| compound | symmetry | case | theory | remark | result |
|---|---|---|---|---|---|
| lanthanum ruthenium arsenide LaRu2As2 | I4/mmm | dilute solid solution of copper | r²SCAN | it replaces Ru | solution energy E_sol at solute saturation 1.06 eV; misfit volume ΔV -1.3 Å³ per solute atom |
| WC-type niobium nitride | - | dilute solid solution of tungsten | r²SCAN | it replaces Nb | solution energy E_sol at solute saturation -0.09 eV; misfit volume ΔV -1.7 Å³ per solute atom |
| scandium ruthenium gallium silicide Sc2Ru5GaSi2 | P4/mbm | dilute solid solution of tin | r²SCAN | it replaces Ga | solution energy E_sol at solute saturation 0.09 eV; misfit volume ΔV 6.7 Å³ per solute atom |
| hafnium manganese antimonide HfMnSb2 | P-3m1 | dilute solid solution of aluminum | r²SCAN | it replaces Mn | solution energy E_sol at solute saturation 0.54 eV; misfit volume ΔV -0.5 Å³ per solute atom |
| CuAl2-type diiron boride | - | dilute Fe-site Nb | r²SCAN | - | solution energy E_sol at solute saturation 1.86 eV; misfit volume ΔV 6.9 Å³ per solute atom; solute magnetic moment -0.2 μ_B |
| VGe2 (vanadium digermanide) | P6222 | dilute Ge-site B | r²SCAN | - | solution energy E_sol at solute saturation 2.59 eV; misfit volume ΔV -9.2 Å³ per solute atom |
| CaF2-type nickel disilicide | - | dilute solid solution of iron | r²SCAN | it replaces Ni | solution energy E_sol at solute saturation -0.64 eV; misfit volume ΔV -5.3 Å³ per solute atom |
| hafnium palladium antimonide HfPdSb | Pnma | dilute solid solution of silicon | r²SCAN | it replaces Sb | solution energy E_sol at solute saturation -0.18 eV; misfit volume ΔV -8.4 Å³ per solute atom |
| V2C (divanadium carbide) | P-3m1 | dilute C-site O | r²SCAN | - | solution energy E_sol at solute saturation 0.33 eV; misfit volume ΔV -0.7 Å³ per solute atom |
| TiAl3 | I4/mmm | dilute Bi solute | r²SCAN | it replaces Al | solution energy E_sol at solute saturation 1.19 eV; misfit volume ΔV 11.1 Å³ per solute atom |
| Ti3Cu3O | Fd-3m | dilute Nb solute | r²SCAN | it replaces Ti | solution energy E_sol at solute saturation 0.50 eV; misfit volume ΔV 2.1 Å³ per solute atom |
| AlB2-type MnB2 | P6/mmm | dilute Cu solute | r²SCAN | it replaces Mn | solution energy E_sol at solute saturation 1.68 eV; misfit volume ΔV 2.1 Å³ per solute atom; solute magnetic moment 0.2 μ_B |
| Ni2Ge | Pnma | dilute As solute | r²SCAN | it replaces Ge | solution energy E_sol at solute saturation 0.40 eV; misfit volume ΔV 1.2 Å³ per solute atom |
| L10 NiCu | P4/mmm | dilute Sn solute | r²SCAN | it replaces Cu | solution energy E_sol at solute saturation 0.11 eV; misfit volume ΔV 8.4 Å³ per solute atom |
| cubic antiperovskite manganese copper nitride | - | dilute N-site O | r²SCAN | - | solution energy E_sol at solute saturation 1.19 eV; misfit volume ΔV 1.4 Å³ per solute atom |
| V5SiC2 | I4/mcm | dilute solid solution of strontium | r²SCAN | it replaces V | solution energy E_sol at solute saturation 6.52 eV; misfit volume ΔV 14.9 Å³ per solute atom |
| D8m pentatungsten trisilicide | - | dilute solid solution of antimony | r²SCAN | it replaces Si | solution energy E_sol at solute saturation 2.57 eV; misfit volume ΔV 8.6 Å³ per solute atom |
| Y-Co-Ga compound Y6Co2Ga | Immm | dilute solid solution of copper | r²SCAN | it replaces Ga | solution energy E_sol at solute saturation -0.12 eV; misfit volume ΔV -3.4 Å³ per solute atom |
| FeB-type TiSi | Pnma | dilute Ga solute | r²SCAN | it replaces Si | solution energy E_sol at solute saturation 0.17 eV; misfit volume ΔV 3.0 Å³ per solute atom |
| TaAs (tantalum arsenide) | I41md | dilute solid solution of manganese | r²SCAN | it replaces Ta | solution energy E_sol at solute saturation 1.23 eV; misfit volume ΔV 0.2 Å³ per solute atom; solute magnetic moment 3.6 μ_B |
| chromium aluminum carbide MAX phase | P63/mmc | dilute solid solution of niobium | r²SCAN | it replaces Cr | solution energy E_sol at solute saturation 0.97 eV; misfit volume ΔV 6.9 Å³ per solute atom |
| tetragonal molybdenum disilicide | - | dilute solid solution of cobalt | r²SCAN | it replaces Mo | solution energy E_sol at solute saturation 1.89 eV; misfit volume ΔV -3.1 Å³ per solute atom; solute magnetic moment 1.4 μ_B |
| L12 trinickel silicide | - | dilute solid solution of magnesium | r²SCAN | it replaces Si | solution energy E_sol at solute saturation 0.47 eV; misfit volume ΔV 4.5 Å³ per solute atom |
| CrNiP | Pnma | dilute Sb solute | r²SCAN | it replaces P | solution energy E_sol at solute saturation 1.15 eV; misfit volume ΔV 13.0 Å³ per solute atom |